Computed values

MgZr3Tc2 (Fd-3m); r²SCAN; ρ_calc 7.21 g cm⁻³; energy relative to competing phases 216 meV/atom; E_coh 5.30 eV/atom; DOS at EF 0.66 per eV per atom
Sc3TcGa2 (P-3m1); r²SCAN; ρ_calc 5.74 g cm⁻³; energy relative to competing phases -38 meV/atom; E_coh 4.63 eV/atom; DOS at EF 0.25 per eV per atom
Br6 O4 Sm3 Ta1 (P6_3/m, No. 176); r2SCAN+rVV10; ρ_calc 6.51 g cm⁻³; energy relative to competing phases 24 meV/atom
B2 Ir5 Mg2 Si1 (P4/mbm, No. 127); r²SCAN; ρ_calc 13.97 g cm⁻³; energy relative to competing phases -87 meV/atom; E_coh 6.24 eV/atom; DOS at EF 0.12 per eV per atom